DFT results

formula  space group  theory  min. optical phonon freq. at Γ (imag. as negative) [cm⁻¹]
rhombohedral Ti2Mo2C3N  R-3m, #166  HSE06  98.20